First-principles data

Within PBEsol, N5 Ta2 W3 in Amm2, No. 38 (-1% biaxial strain in the (001) plane) is found to have a mean atomic volume of 10.2 A^3/atom.